Simulation summary

Calculations on a (0001)-oriented slab of Mn3Fe (~12 Å slab cut parallel to {0001} of the hexagonal parent structure, with Ni occupying the outermost Fe sites) with HSE yield a computed band gap of 0.0 eV.

With HSE, we obtain for Hf3Ir2CuAl3 in #189 a computed band gap of 0.0 eV.

With HSE, we obtain for Rb2HgGeSe4(100) surface in #82 (3.9 Å slab) a computed band gap of 2.3 eV.

With HSE, we obtain for the (001) surface of Ag6Al in C2/m (18.8 Å film) a computed band gap of 0.0 eV.

Calculations on Ir2Rh in I41/amd with GGA-PBEsol yield a computed band gap of 0.0 eV.

With LDA, we obtain for BaPdO3(10-10) surface in #186 (14.7 Å slab) a computed band gap of 1.4 eV.

With HSE, we obtain for a (100)-oriented slab of Zr2Co2Sn (≈11-Å-thick layer with the outermost Co substituted by Fe, indices in the ordered crystal's lattice basis) a computed band gap of 0.0 eV.

With HISS, we obtain for Ti2TaNb8 in C2/m a computed band gap of 0.0 eV.